Simulation summary

Calculations on SbAsOS$_2$ in Cmc2$_1$ with r2SCAN+D3(BJ) (remark: doubtful: the cell and its end members may not have kept one structure) yield an alloy formation enthalpy from the Cmc21 parent compounds As$_2$OS$_2$ and Sb$_2$OS$_2$ of 14.24 meV/atom.